Computed values

Crystal & Symmetry & System & Theory & Mean atomic volume [Å³/atom] \\
\hline
FePtPdNi & Pmmm & +1.5% biaxial strain in the (010) plane & WC & 13.4 \\
CoGe & Pm-3m & - & r2SCAN & 12.2 \\